aqueous [In(SO3)(H2O)5]⁺, pentagonal bipyramidal, singlet, ligand bound by 2 O; ligand, in any protonation state: sulfite / ωB97M-V/SMD//B3LYP-D4 with 12 explicit outer waters / total IAO charge on the outer water molecules: 0.40 e
monoanion [RuO2F3(H2O)]⁻ in water solution, S = 1 state in an octahedral environment / ωB97M-V/SMD//B3LYP-D4 with 12 explicit outer waters / total IAO charge on the outer water molecules: -0.03 e
monoanion [ReO3Cl(OH)(H2O)]⁻ in water solution, singlet state, octahedral geometry / ωB97M-V/SMD//B3LYP-D4 with 12 explicit outer waters (remark: a species may have a lower form) / total IAO charge on the outer water molecules: -0.16 e
aqueous [Ru(C6H5O7)(OH)(H2O)2]⁻, octahedral, doublet, ligand bound by 1 alcohol O and 2 carboxyl O, protonated at carboxyl O; ligand, in any protonation state: citrate / ωB97M-V/SMD//B3LYP-D4 with 12 explicit outer waters / total IAO charge on the outer water molecules: -0.20 e
[Cu(NH3)6]2+ cation in aqueous media, spin-1/2 octahedral complex / ωB97M-V/SMD//B3LYP-D4 with 12 explicit outer waters / total IAO charge on the outer water molecules: 0.14 e
water-solvated [TaO(C6H4NO2)(OH)2(H2O)] complex, octahedral, singlet, ligand bound by 1 carboxyl O and 1 ring N; ligand, in any protonation state: picolinate / ωB97M-V/SMD//B3LYP-D4 with 12 explicit outer waters / total IAO charge on the outer water molecules: -0.01 e
aqueous [MoF5(H2O)]²⁻, octahedral, quartet / ωB97M-V/SMD//B3LYP-D4 with 12 explicit outer waters / total IAO charge on the outer water molecules: -0.32 e
water-solvated [HfCl4(H2O)2] complex, singlet state, octahedral geometry / ωB97M-V/SMD//B3LYP-D4 with 12 explicit outer waters / total IAO charge on the outer water molecules: 0.38 e
aqueous [NbOCl2(OH)3]²⁻, octahedral, singlet / ωB97M-V/SMD//B3LYP-D4 with 12 explicit outer waters / total IAO charge on the outer water molecules: -0.47 e
[Ag(NH2OH)(H2O)2]+ in aqueous media, trigonal planar, singlet, ligand bound by 1 amine N, protonated at O on N; ligand, in any protonation state: hydroxylamine / ωB97M-V/SMD//B3LYP-D4 with 12 explicit outer waters / total IAO charge on the outer water molecules: 0.28 e
[Cd(NH2OH)(H2O)5]2+ cation in aqueous media, octahedral, singlet, ligand bound by 1 amine N, protonated at O on N; ligand, in any protonation state: hydroxylamine / ωB97M-V/SMD//B3LYP-D4 with 12 explicit outer waters / total IAO charge on the outer water molecules: 0.50 e
[In(C2H4NO2)2(H2O)2]+ in aqueous media, octahedral, singlet, ligand bound by 2 amine N and 2 carboxyl O; ligand, in any protonation state: glycinate / ωB97M-V/SMD//B3LYP-D4 with 12 explicit outer waters / total IAO charge on the outer water molecules: 0.18 e
water-solvated [As(C2H4NO2)(OH)2] complex, seesaw, singlet, ligand bound by 1 amine N and 1 carboxyl O; ligand, in any protonation state: glycinate / ωB97M-V/SMD//B3LYP-D4 with 12 explicit outer waters / total IAO charge on the outer water molecules: -0.02 e
water-solvated [Pb(NO3)2(H2O)2] complex, square pyramidal, singlet, ligand bound by 3 O; ligand, in any protonation state: nitrate / ωB97M-V/SMD//B3LYP-D4 with 12 explicit outer waters / total IAO charge on the outer water molecules: 0.11 e
aqueous [NbOCl(OH)2(H2O)2], octahedral, singlet / ωB97M-V/SMD//B3LYP-D4 with 12 explicit outer waters / total IAO charge on the outer water molecules: 0.21 e
water-solvated [Ti(H2NSO3)(OH)3(H2O)2] complex, octahedral, singlet, ligand bound by 1 amide N; ligand, in any protonation state: sulfamate / ωB97M-V/SMD//B3LYP-D4 with 12 explicit outer waters / total IAO charge on the outer water molecules: 0.19 e
aqueous [RuOF4(OH)]⁻, octahedral, singlet / ωB97M-V/SMD//B3LYP-D4 with 12 explicit outer waters (remark: a closed shell was kept, though an open one is lower) / total IAO charge on the outer water molecules: -0.03 e
[Ag(C2H7NO)(H2O)]+ in aqueous media, linear, singlet, ligand bound by 1 amine N, protonated at alcohol O; ligand, in any protonation state: ethanolamine / ωB97M-V/SMD//B3LYP-D4 with 12 explicit outer waters / total IAO charge on the outer water molecules: 0.21 e
water-solvated [Ru(NO3)(OH)(H2O)4] complex, octahedral, singlet, ligand bound by 1 O; ligand, in any protonation state: nitrate / ωB97M-V/SMD//B3LYP-D4 with 12 explicit outer waters / total IAO charge on the outer water molecules: 0.05 e
[TaOF(OH)4]2- in aqueous media, singlet state, octahedral geometry / ωB97M-V/SMD//B3LYP-D4 with 12 explicit outer waters / total IAO charge on the outer water molecules: -0.61 e
[In(C3H3O4)(H2O)5]2+ cation in aqueous media, octahedral, singlet, ligand bound by 1 carboxyl O, protonated at carboxyl O; ligand, in any protonation state: malonate / ωB97M-V/SMD//B3LYP-D4 with 12 explicit outer waters / total IAO charge on the outer water molecules: 0.74 e
water-solvated [CeF4(H2O)4] complex, triangular dodecahedral, 2S+1 = 1 / ωB97M-V/SMD//B3LYP-D4 with 12 explicit outer waters / total IAO charge on the outer water molecules: 0.14 e
monoanion [ZrCl(OH)4(H2O)]⁻ in water solution, singlet state, octahedral geometry / ωB97M-V/SMD//B3LYP-D4 with 12 explicit outer waters (remark: a species may have a lower form) / total IAO charge on the outer water molecules: -0.24 e
aqueous [TiF7]³⁻, pentagonal bipyramidal, singlet / ωB97M-V/SMD//B3LYP-D4 with 12 explicit outer waters (remark: a species often fell apart among outer waters) / total IAO charge on the outer water molecules: -0.69 e